Simulation summary

According to HSE06, a Ge vacancy with added H near the interface of pseudomorphic Si0.5Ge0.5 on Si(001) (Si0.5Ge0.5 side of interface 1, d = 3.5 Å) (remark: one site in one model; a nearby site is lower; a lower state of another sort isn't counted; not checked against measurements) has a binding energy (positive if bound) relative to interstitial H 8.1 Å into the Si0.5Ge0.5 (Fermi level at the VBM of Si0.5Ge0.5) of 1.87 eV.